Calculated properties

With DFT (r2SCAN), we obtain for Y5Rh in C2/m a normalized volume derivative of the magnetic moment, (V/M)(dM/dV) of 5.48 and a B of 46.4 GPa.
Calculations on TiTl₂I₄Br₂ in C2/m with r2SCAN+rVV10 yield a minimum Ti–Br interatomic distance of 2.47 angstrom, a minimum Ti–I interatomic distance of 2.76 angstrom and a minimum Tl–Br interatomic distance of 3.39 angstrom.